First-principles data

Ru2Al3 [I4/mmm, #139], Ru interstitial, in an interstitial hole (non-split), lowest formation energy among the sites found
functional: PBEsol + dilute-defect thermodynamics
remark: not checked against measurements; uses lower magnetic states in which it wasn't relaxed
effective defect formation energy E_f,eff from the local Arrhenius slope of concentration at 300 °C, stoichiometric compound: 6.12 eV
effective formation energy at 300 °C with 0.2 at.% excess Al: 7.22 eV
effective formation energy at 300 °C with 0.2 at.% excess Ru: 5.01 eV